Simulation summary

r2SCAN+rVV10 run on CdNiC₂O₆ in R-3 (remark: doubtful) finished: average electron effective mass = 6.43 m₀